DFT results

Calculations on the reaction SiH2I2* → SiHI2* + H* on Si-terminated C54-TiSi2(111) precovered with 15.4 F per nm² (1.36 nm² cell) with optB88-vdW//rev-vdW-DF2 (remark: the same calculation in rev-vdW-DF2 missed its lab check on clean surfaces' barriers; the surface itself rearranges; the layer rearranges into a lower form than its reference; the layer has a lower arrangement that the search missed; counts from the reactant's rearranged layer; the top may be too high, as its layer is in a higher form than the reactant's; may include a further rebuilding of the surface) yield an activation barrier relative to the adsorbed reactant of 1.31 eV. Calculations on the reaction Ni(dmap)2* → Ni(CH3N(CH3)CH2C(CH3)O)(dmap)* + H* on Al/Ni-terminated NiAl(110) precovered with 7.3 CH3 per nm² (1.64 nm² cell, dmap: 1-dimethylamino-2-propoxide) with r²SCAN+rVV10//rev-vdW-DF2 (remark: the same calculation in rev-vdW-DF2 missed its lab check on clean surfaces' barriers) yield an activation barrier relative to the adsorbed reactant of 1.23 eV and an ETS relative to the gas-phase reactant of 0.39 eV. Calculations on the reaction CH2C* → CH2* + C* on Al-terminated D023-ZrAl3(110) with r²SCAN+rVV10//rev-vdW-DF2 (remark: the same calculation in rev-vdW-DF2 missed its lab check) yield an activation barrier relative to the adsorbed reactant of 1.64 eV. With rev-vdW-DF2, we obtain for the transfer of one hydrogen atom from CH3CH2OH* to the surface, leaving CH3CH2O*, on Ir(111) initially covered with 1.9 EtCp groups/nm² (periodic surface cell of 1.61 square nanometres) (remark: this method missed its lab check on clean surfaces' barriers) an activation barrier relative to the adsorbed reactant of 0.70 eV and a reverse reaction barrier with respect to separately adsorbed products of 0.52 eV. Calculations on the reaction Mo(C6H6)2* → Mo(C6H6)* + C6H6* on Si-terminated tetragonal MoSi2(112) precovered with 1.2 C6H6 per nm² (1.65 nm² cell) with rev-vdW-DF2 (remark: this method missed its lab check on clean surfaces' barriers; an adsorbed state may be short-lived; the path may rise further; only an estimate, as no saddle converged) yield an activation barrier relative to the adsorbed reactant of 0.03 eV. With RPBE//rev-vdW-DF2, we obtain for CH3C(O)2CC(O)O(ads) → CH3C(O)O(ads) + CC(O)O(ads) on Rh(100) an activation barrier relative to the adsorbed reactant of 0.60 eV. With RPBE//rev-vdW-DF2, we obtain for the reaction Al(C2H5)3* → Al(C2H5)2* + C2H5* on Al-terminated RuAl(100) precovered with 1.9 chd per nm² (1.61 nm² cell, chd: 1,3-cyclohexadiene) (remark: the barrier may be too high, as the path starts above the reactants' lowest state; the reactant is unbound in this method, so this means little) an activation barrier relative to the adsorbed reactant of 0.62 eV. With RPBE//rev-vdW-DF2, we obtain for the surface reaction cyclo[CH(SiI2)CHCHCHCH]* → (C5H5)* + SiI2* over the Si/Ti-terminated (0001) plane of Ti5Si3 (remark: the surface itself rearranges; the program warned about an electronic state) an activation barrier relative to the adsorbed reactant of 1.05 eV. Calculations on the reaction CH3NCH2* → CH3NCH* + H* on Al/Cu-terminated θ-CuAl2(101) with RPBE//rev-vdW-DF2 yield an activation barrier relative to the adsorbed reactant of 0.99 eV and an ETS relative to the gas-phase reactant of 0.30 eV. With r²SCAN+rVV10//rev-vdW-DF2, we obtain for dissociation of adsorbed Ni(CH2CHCH2)2 into Ni(CH2CHCH2)(CH2CHCH)* and H* on the Ni/Si-terminated (111) surface of NiSi at a H precoverage of 2.6 nm⁻² (periodic surface cell of 1.16 square nanometres) (remark: the same calculation in rev-vdW-DF2 missed its lab check on clean surfaces' barriers; the layer rearranges into a higher form than its reference, and a lower one may exist) an activation barrier relative to the adsorbed reactant of 0.82 eV and an ETS relative to the gas-phase reactant of -1.76 eV. Calculations on the reaction H2* → 2 H* on Si-terminated CoSi2(111) precovered with 10.8 H per nm² (periodic surface cell of 1.12 square nanometres) with rev-vdW-DF2 (remark: this method missed its lab check on clean surfaces' barriers) yield an activation barrier relative to the adsorbed reactant of 0.94 eV, a reverse reaction barrier with respect to separately adsorbed products of 1.44 eV and an ETS relative to the gas-phase reactant of 0.87 eV. Calculations on the breakup of surface-bound CH3OH into adsorbed CH3 and OH fragments on the (0001) face of ruthenium already carrying 2.0 CH2CHCHCH2 per square nanometer (periodic surface cell of 1.02 square nanometres) with optB88-vdW//rev-vdW-DF2 (remark: the same calculation in rev-vdW-DF2 missed its lab check on clean surfaces' barriers; a structure isn't fully relaxed; a lower path, on which other bonds change too, may exist) yield an activation barrier relative to the adsorbed reactant of 1.24 eV, a reverse reaction barrier with respect to separately adsorbed products of 1.98 eV and an ETS relative to the gas-phase reactant of 0.61 eV. Calculations on cleavage of SiH3Cl* into SiH2Cl* + H* on a tetragonal WSi2(112) slab terminated by Si and pre-covered by 4.0 N(CH3)2 per nm² (periodic surface cell of 1.24 square nanometres) with r²SCAN+rVV10//rev-vdW-DF2 (remark: the same calculation in rev-vdW-DF2 missed its lab check on clean surfaces' barriers) yield an activation barrier relative to the adsorbed reactant of 0.69 eV, a reverse reaction barrier with respect to separately adsorbed products of 1.44 eV and an ETS relative to the gas-phase reactant of 0.35 eV. Calculations on the transfer of one hydrogen atom from CH3CH2OH* to the surface, leaving CH3CH2O*, on Mo(110) initially covered with 2.3 Cp rings/nm² (periodic surface cell of 1.75 square nanometres) with rev-vdW-DF2 (remark: this method missed its lab check on clean surfaces' barriers) yield an activation barrier relative to the adsorbed reactant of 0.30 eV and a reverse reaction barrier with respect to separately adsorbed products of 1.88 eV. Calculations on the reaction C2H2* → CHC* + H* on Ru/Si-terminated CsCl-type RuSi(110) precovered with 9.3 SiCl per nm² (0.97 nm² cell) with optB88-vdW//rev-vdW-DF2 (remark: the same calculation in rev-vdW-DF2 missed its lab check on clean surfaces' barriers; the surface itself rearranges; the layer rearranges into a lower form than its reference; the layer has a lower arrangement that the search missed; the top lies below the separated reactants or products) yield an activation barrier relative to the adsorbed reactant of 1.48 eV. With optB88-vdW//rev-vdW-DF2, we obtain for surface decomposition of CHOH* to HCO* + H* on the Al termination of Ni2Al3(10-11) (remark: the same calculation in rev-vdW-DF2 missed its lab check) an activation barrier relative to the adsorbed reactant of 0.65 eV. With rev-vdW-DF2, we obtain for the reaction SiH2I2* → SiH2I* + I* on Co/Si-terminated CoSi(100) precovered with 3.2 Me-amd per nm² (1.56 nm² cell, Me-amd: N,N'-dimethylacetamidinate) (remark: this method missed its lab check on clean surfaces' barriers; it may split as it lands; the layer has a lower arrangement that the search missed; the saddle has no imaginary mode on a rigid slab; the saddle is mainly another motion than the bond's breaking) an activation barrier relative to the adsorbed reactant of 0.40 eV. Calculations on the reaction SiH2Cl2* → SiHCl2* + H* on Si-terminated Mo3Si(110) precovered with 3.7 N(CH3)2 per nm² (1.35 nm² cell) with RPBE//rev-vdW-DF2 (remark: the layer rearranges into a higher form than its reference, and a lower one may exist; the search may have missed a lower arrangement of the layer; the top lies below the separated reactants or products) yield an activation barrier relative to the adsorbed reactant of 0.44 eV, a reverse reaction barrier with respect to separately adsorbed products of -0.13 eV, an ETS relative to the gas-phase reactant of 0.20 eV and a ΔEa,app (covered − clean), with gas-phase reference states of 0.82 eV. With rev-vdW-DF2, we obtain for CH3OH* → CH2OH* + H*, Al/Cu-terminated η2-CuAl(001), axes b < c < a (remark: this method missed its lab check) an activation barrier relative to the adsorbed reactant of 1.49 eV and an ETS relative to the gas-phase reactant of 0.51 eV.